Calculations on GaInTe₃ (space group P6₃/mmc) with GGA-PBE (remark: without LO-TO splitting) yield a highest Γ-point phonon frequency of 196 1/cm.
Calculations on ordered Sn₀.₇₅Si₀.₂₅O₂ (space group Immm) with GGA-PBEsol (remark: without LO-TO splitting) yield a highest Γ-point phonon frequency of 797 1/cm.
With SevenNet-l3i5 (machine-learned potential), we obtain for Ir₂RuWO₈ (space group Pmmm) (remark: without LO-TO splitting) a highest Γ-point phonon frequency of 732 1/cm.
With EAM (force field), we obtain for Al₂NiCo (space group P4/mmm) (at a pressure of 1.5 GPa) (remark: without LO-TO splitting) a highest Γ-point phonon frequency of 368 1/cm.